Simulation summary

* missing nitrogen atom near the interface of Al0.25Ga0.75N coherently grown on GaN(0001), 4.1 Å into the Al0.25Ga0.75N from interface 2, the N face, (000-1), of GaN against Al0.25Ga0.75N, at a site bonded to 1 Al + 3 Ga: TASK (remark: one site in one model; one charge is only metastable; the same calculation in HSE06 missed its lab check) transition level above valence band of GaN (+3/+2) -0.03 eV, transition level above valence band of GaN (+3/+1) -0.12 eV, transition level above valence band of GaN (+2/+1) -0.21 eV
* rutile SnO2 (P4_2/mnm, tetragonal), Ar_i center, Δμi = 0 for all elements, relative to the elemental phases: r2SCAN with HSE06 band edges (remark: a lower state may be missing; not checked against measurements) formation energy with Fermi level in mid gap 7.59 eV, most stable charge with Fermi level in mid gap 0.00 e
* H-passivated Si(001)-2×1, band of the Si-H stretch of SiH2 bonded to two Si (the lower in wavenumber of 2 such; one mode per cell) at the reacting site before the step H* + H* → H2(g) (with one atom from each of two neighbouring top atoms that aren't dimerised (SiH-H and GeH-H); each site atom also has an outer H), 2.4 nm² per periodic cell: PBEsol (remark: not checked against measurements; rough, from few k-points) infrared intensity (per cell, summed over both in-plane directions) 110 km/mol
* amorphous indium gallium zinc oxide (In:Ga:Zn = 1:3:2 in atomic ratio) with interstitial chlorine, Fermi level at the conduction band edge, relative to ½Cl2: r²SCAN (remark: a learned potential made the glass; not checked against measurements) standard deviation over sites of the formation energy (charge -1) 0.35 eV
* Os2LaSi2 (I4/mmm, tetragonal), r²SCAN geometry: r2SCAN with spin–orbit coupling + Boltzmann transport with a constant mean free path (remark: not checked against measurements) transverse orbital magnetoresistance Δρ/ρ (averaged over three axes, with field times mean free path at 100 T nm) 0.45 %, transverse orbital magnetoresistance Δρ/ρ (averaged over three axes, with field times mean free path at 1000 T nm) 18 %, longitudinal orbital magnetoresistance Δρ/ρ (averaged over three axes, with field times mean free path at 100 T nm) 0.091 %, longitudinal orbital magnetoresistance Δρ/ρ (averaged over three axes, with field times mean free path at 1000 T nm) 2.3 %
* amorphous SiO2 with one OH group to six Si (modelled as Si36O75H6), reaction Si-O + HF → Si-F + H-O of one molecule with one Si-O bond, lowest found in a search over such bonds: r2SCAN+rVV10 (remark: barely checked against measurements; the glass is a bond-switching model; probably about 0.2 eV too low, to judge by coupled cluster on molecules; the attacked bond doesn't fully break) transition-state energy (relative to the free gas and the empty glass) 0.44 eV
* (101)-oriented alpha-cristobalite SiO2 with 4.9 Q3 Si-OH surface sites per nm², band of the scissor of CH2 bonded to two C (mixed with the antisymmetric deformation of CH3 bonded to O; antisymmetric deformation of CH3 bonded to C; 2 modes per cell) at the reacting site after the step O-H* + Si(nPr)(OMe)3 → O-Si(nPr)(OMe)2* + MeOH, 1.6 nm² per periodic cell: rev-vdW-DF2 (remark: not checked against measurements; the product may have lower forms) infrared intensity (per cell, field normal to the surface) 0.8 km/mol
* Mo(100) + 15.2 S/nm² (adsorbed on the bare surface), reaction 1/2 S2(g) → S(surface), 0.79 nm² slab cell: r2SCAN+rVV10 (remark: this method missed its lab check; a rebuilt layer, which a real surface needn't reach; r2SCAN+rVV10's magnetism here may be an artefact) mean reaction energy (from zero up to this coverage) -3.00 eV, mean reaction energy (from 10.1 per nm² up to this coverage) -1.51 eV